DFT results

PBEsol ΔSCF on r²SCAN+rVV10 geometries predicts that an O atom (in C2H3O; bonded to C, and to Ru of the surface) of reacted MeCHO (split into C2H3O (on Ru) and H (on Ru)) on bare Ru(0001) surface (adsorbed at an areal density of 0.99/nm²) (remark: not checked against measurements; other products may be lower) has a core-level O 1s binding-energy shift (relative to O bonded to C in gaseous MeCHO, after adding the adsorbate-free surface's work function) of -2.37 eV. ωB97M-V//r²SCAN+rVV10 predicts that the ligand transfer F* + Al(CH3)3 → CH3* + AlF(CH3)2, which hands CH3 to a top Al atom (originally bonded to 5 F) on amorphous AlF3 (periodic surface cell, 1.39 nm² in area) (remark: not checked against measurements; one site of one small amorphous model) has an energy of adsorption before the reaction step (negative if bound) of -1.09 eV, a reaction energy at infinite separation of both reactants and products of -0.26 eV, an energy of reaction from the isolated reactants to the adsorbed products, without desorption of -1.50 eV and an E_des of the gaseous product of 1.25 eV. r2SCAN gives tetragonal ZrO2 in P42/nmc with Y at 6.25% of the cation sites, compensating O vacancies at 1.56% and non-compensating O vacancies at 1.56% of the O sites (0 GPa, Zr30Y2O62 quasirandom supercell, single configuration) (remark: the same calculation in r2SCAN+rVV10 missed its lab check) a direction-averaged clamped-strain static permittivity of 43.0, a lowest principal clamped static permittivity ε^S of 21.6, an intermediate principal static dielectric constant at constant strain of 51.7 and a greatest principal value of the static relative permittivity tensor at zero strain change of 55.6. HSE06 predicts that interstitial Ar in monoclinic HfO2 [P21/c] (with the pure elements as reservoirs) (remark: a lower state may be missing; not checked against measurements) has a ΔHf (EF = E_VBM + Eg/2) of 7.05 eV, a lowest-formation-energy charge state at midgap of 0.00 e, a defect formation energy at the valence band maximum (q = +2) of 3.80 eV, a defect formation energy at the valence band maximum (q = 0) of 7.05 eV and a defect formation energy at the valence band maximum (q = -1) of 12.50 eV. optB88-vdW//rev-vdW-DF2 predicts that the reaction MoOCl4* → MoOCl3* + Cl* on Mo(110) precovered with 5.3 O per nm² (1.12 nm² cell) (remark: this method puts whole depositions too far uphill; the layer rearranges into a higher form than its reference, and a lower one may exist; an adsorbed state may be short-lived; it may split as it lands) has a reaction energy at infinite separation of the adsorbed species of -0.88 eV. r²SCAN+rVV10 gives the reaction MoO2Cl* → MoO2* + Cl* (further dissociation; following MoO2Cl2 → MoO2Cl* + Cl*; the grafted Mo is bonded to three Rh of the surface) on pristine Rh(111) surface (slab model with a 0.99 nm² lateral cell) (remark: r2SCAN+rVV10's magnetism here may be an artefact) a ΔZPE‡ of -0.02 eV and a ZPE contribution to the reaction energy ΔE of -0.01 eV. r²SCAN-D4//ωB97X-D3(BJ) predicts that oxygen atom transfer between OsO4 and CO to give OsO3 and CO2 in the gas phase (remark: the same calculation in ωB97M-V missed its lab check on transition metals' reaction enthalpies) has a ΔH_rxn at 298 K of -82.6 kJ mol⁻¹. ωB97M-V/SMD//B3LYP-D4 with no outer waters predicts that the aqueous conversion of [CeF(OH)(H2O)5]⁺ (distorted capped trigonal prismatic, doublet) to [CeF(OH)(H2O)3]⁺ (trigonal bipyramidal, doublet) (balanced by liquid water) (remark: not checked against measurements) has a change in standard Gibbs free energy at 25 °C of -5.3 kJ mol⁻¹. one-shot HSE06 on r²SCAN+rVV10 orbitals and geometries gives a free-standing (001) film of 6 cation layers cut from tetragonal (P42/nmc) ZrO2 (indexed on a 3.6 × 3.6 × 5.2 Å cell, with 1 HCl taken up on each face per 26 Å² cell) (remark: not checked against measurements; the film left that phase as it relaxed, and what it became depends on the search) a surface excess energy per unit area relative to the parent crystal and gaseous HCl at 0 K, averaged over both sides of 0.235 J/m2, a formation energy relative to monoclinic P21/c bulk and gas-phase HCl at 0 K of 159.8 meV per cation and an average adsorption energy E_ads per HCl molecule, referenced to the clean slab (negative if favourable) of -1.668 eV. r²SCAN-D4/SMD//B3LYP-D4 gives the HF-induced splitting of the Si–N bond in a water-solvated silicon nitride cluster (Si(NH2)2F-NHSiH3) (4 extra explicit H2O, [etchant] = 1 M, associative pathway) (remark: this method missed its lab check) a free energy of the pre-reaction complex with respect to the isolated reactants at 25 °C of 9.4 kJ mol⁻¹, a G(TS1) − G(separated reactants) for Si–F formation at 25 °C of 14.9 kJ mol⁻¹, a free energy of intermediate 1 (adduct) at 25 °C with respect to the separated reactants of -49.8 kJ mol⁻¹, a Gibbs free energy of TS2 (Si–O bond formation) relative to the separated reactants at 25 °C of 4.5 kJ mol⁻¹, a Gibbs free energy of the second intermediate (adduct) relative to the separated reactants at 25 °C of -4.2 kJ mol⁻¹ and a ΔG‡ of TS3 (step with 2 H transfers) with respect to the separated reactants at 25 °C of -9.8 kJ mol⁻¹. PBEsol on rescaled r²SCAN geometries gives a free-standing 1.29 nm thick (100) film of NiAl [Pm-3m] (9 atomic layers, both faces Al-terminated, with 6.1 Cl atoms/nm² adsorbed in an ordered layer on the top face, 300 K, current along [011]) (remark: not checked against measurements) a ballistic conductance per unit width of 15.1 G₀/nm, a G_ballistic/A of 0.907 ×10¹⁵ S/m², a bulk-normalized ballistic conductance per area of 0.880, a σ/σ_bulk (same constant τ) of 0.760 and a G_bal/G_bal,clean along the same crystal direction of 0.935. HSE06 on r²SCAN+rVV10 geometries predicts that Li/Zr co-substituted GaN in the layered hexagonal phase, kept flat, with cation-site fractions of 4.17% and 8.33%, respectively (0 GPa, Ga42Zr4Li2N48 quasirandom supercell, single configuration) (remark: not checked against measurements) has a VBO vs. wurtzite phase, anion-site alignment of 0.30 eV and an E_CBM − E_CBM(wurtzite), aligned at the anions of -0.04 eV.